Cd$_4$S$_3$O [#215] by DFT-r2SCAN => formation energy -0.8 eV/atom
Hf2NbPt [Fm-3m] by r2SCAN+D3(BJ) => formation energy -0.5 eV/atom
Sr$_4$ZnAl [#123] by SCAN+rVV10 => formation energy -0.1 eV/atom
PbGe$_2$Si$_2$ [#160] by r2SCAN+rVV10 => formation energy 0.2 eV/atom
Ru$_4$PdSi$_5$ [#123] by DFT-PBEsol => formation energy -0.6 eV/atom
vacancy-ordered double perovskite Cs$_2$ZrBr$_6$ by TM => formation energy -1.9 eV/atom [experiment: formation enthalpy = -1665 kJ/mol, or -1.917 eV/atom (298 K)]
Rh3Pt [Cmmm] by rev-vdW-DF2 => formation energy 0.0 eV/atom
HfZr$_3$GeSi [#5] by PET-MAD-S 1.6 (machine-learned potential) => formation energy -0.8 eV/atom
CsRb$_4$I$_2$Cl$_3$ [#71] by DFT (LDA) => formation energy -2.0 eV/atom
Ti$_3$RuAl$_2$ [#123] by DFT (LDA) => formation energy -0.4 eV/atom
AgInTe$_2$ [#115] by DFT-PBEsol => formation energy -0.2 eV/atom [experiment: AgInTe2 (I-42d): formation enthalpy = -123 kJ/mol]
Y2ScAlO6 [R-3] by optB86b-vdW (remark: doubtful: it includes the strain energy of another functional's geometry) => formation energy -3.7 eV/atom
LaYRhNi [#38] by r2SCAN+rVV10 => formation energy -0.5 eV/atom
Cd$_2$Zn$_3$STe$_4$ [#160] by DFT (LDA) => formation energy -0.4 eV/atom
Mo$_2$Al [#139] by PET-MAD-S 1.6 (machine-learned potential) => formation energy -0.2 eV/atom
HfWSn [#139] by r2SCAN+SOC => formation energy -0.1 eV/atom
Ag2MgGeSeTe3 [Cm] by OFR2 (remark: doubtful: it includes the strain energy of another functional's geometry) => formation energy -0.3 eV/atom
HgCd$_3$STe$_3$ [#38] by DFT-PBEsol => formation energy -0.3 eV/atom
Zr3Nb2TiN6 [P3m1] by DFT-r2SCAN => formation energy -1.6 eV/atom
SrRuGa [#129] by MS-B86bl => formation energy -0.2 eV/atom
Al$_3$GaInN$_5$ [#44] by r2SCAN+SOC (remark: doubtful: it includes the strain energy of another functional's geometry) => formation energy -0.8 eV/atom
CsRbGa$_2$O$_4$ [#82] by DFT-r2SCAN => formation energy -2.0 eV/atom
Y2ZrN3 [I4/mmm] by WC (remark: doubtful: it includes the strain energy of another functional's geometry) => formation energy -1.9 eV/atom
Ti$_4$AuZn [#123] by DFT (LDA) (remark: doubtful: it includes the strain energy of another functional's geometry) => formation energy -0.3 eV/atom